At the rev-vdW-DF2 level, the rock salt strontium polonide (001) surface (10.1 Å slab) shows an ionization potential of 4.61 eV.